Calculated properties

When YAgCr2O8 (space group I-4) is calculated with DFT (r2SCAN), the distance to the next valence band is 0.07 eV.